First-principles data

r2SCAN+rVV10 gives CLa6Sb2 (Fm-3m) a net spin moment of 0.00 μB/atom.
r2SCAN + SOC gives intermetallic Fe3Rh2 (I4/mmm) a magneto-crystalline anisotropy energy density K_MCA of 0.49 MJ/m³, a MCA energy of 0.067 meV per magnetic atom, an anisotropy field of 0.61 T, a hardness parameter κ of 0.39 and a theoretical (BH)_max of 692 kJ/m³.
r²SCAN gives the 193Ir Mössbauer effect in intermetallic Ni3Ir (Cmmm) an electric quadrupole splitting at the iridium nucleus of -0.17 mm/s.
HSE06 + SOC gives Sr2Zn2As3 (strontium zinc arsenide) (C2/m) an intrinsic S at T = 300 K (DOS scattering model) of -798 uV/K.
HSE predicts that a Mo interstitial in ordered W0.5Mo0.5S2 (Cmm2) has an ε(2+/+) − Ev of 0.40 eV.
r2SCAN with HSE06 band edges gives Ta incorporated on the Zr sublattice in baddeleyite (O2Zr) a number of singly occupied orbitals in the -1 charge state of 2.
r²SCAN gives BaAg2Au4 (I4/mmm) a Vzz at the Au nucleus of -16.3 ×10²¹ V/m² and an electric field gradient asymmetry η at the gold nucleus of 0.72.
r2SCAN + SOC predicts that VFe6Si (vanadium iron silicide) (P4/mmm) has a magneto-crystalline anisotropy energy density K_MCA of -0.31 MJ/m³ and a MCA energy of -0.025 meV per magnetic atom.
r2SCAN+rVV10 gives Co(0001) on AlPO4(10−12) (berlinite structure) an interlayer distance at the interface of 1.81 Å.
r²SCAN gives Al2Cu2PdPtZr2 (P-4m2) a Vzz at the Pt nucleus of -0.50 ×10²¹ V/m² and an electric field gradient asymmetry η at the platinum nucleus of 0.00.
r2SCAN with HSE06 band edges predicts that Fe incorporated on the Ca sublattice in SrCa5O6 (strontium calcium oxide) (C2/m) (Wyckoff position 4h (0, 0.17, 0.5)) has an ε(3+/2+) − Ev of 0.25 eV.
r2SCAN shifted to the HSE06 gap predicts that CsNiH3 (cesium nickel hydride) (P63/mmc) has an Abbe's number of 5.3.